MACE-MPA-0 (machine-learned potential) predicts that rhodium dioxide (I41/amd, No. 141) has a volume per atom of 12.6 Å³ per atom.
DFT (LDA) gives ScNbCo2Bi2 (R3m, No. 160) a volume per atom of 18.1 Å³ per atom.